r2SCAN+rVV10 run on α-cristobalite SiO2(101) with 4.9 single silanols per nm², band of the O-H stretch of weakly hydrogen-bonded OH bonded to Si (one mode per cell) at the reacting site before the step O-SiMe3* + MgCp2 → O-Mg(C5H5)* + Si(C5H5)Me3 (earlier: SiMe3(NMe2) binds at O-H and loses NMe2 as HNMe2), 1.6 nm² cell finished: mean length of the bonds involved in the stretch = 0.964 angstrom, axial component of the bond's Cartesian interatomic force constant = 48.9 eV/Å², H-bond length d(H···O) = 2.42 angstrom